Calculated properties

| Formula | Symmetry | Method | Atomic volume [Å³/atom] |
|---|---|---|---|
| CuMg7(O2)8 | P-1 | DFT-r2SCAN | 9.4 |
| Dy3TeSe2 | Immm | r2SCAN+rVV10 | 25.0 |
| BeCdSi2P4 | I-4 | DFT-HSE06 | 18.9 |
| Mg2CdZnTe4 | I-42m | r2SCAN+rVV10 | 32.4 |